Computed values

Crystal & System & Functional & Remark & Initial-state O 1s binding-energy shift (relative to its element's mean in the defect-free film) [eV] & Initial-state O 1s binding-energy shift (relative to the same atom without the defect) [eV] \\
\hline
a-InGaZnO$_{4}$ (low density, 4.75 g/cc) & O atom (bonded to 2 In and 1 Ga; 3.57 Å from the defect) at an O vacancy holding two H (charge +2; as one H on metal and a hydroxyl; the missing O was bonded to 1 In, 1 Ga and 1 Zn; nearest metals Ga at 1.8 Å, In at 2.1 Å, Zn at 2.6 Å, Ga at 3.1 Å and Zn at 3.8 Å) & r²SCAN & not checked against measurements; a learned potential made the glass; without the cell's charged background, about 0.2 eV higher per unit of positive charge; with the core hole its sign may differ & 0.59 & 0.38 \\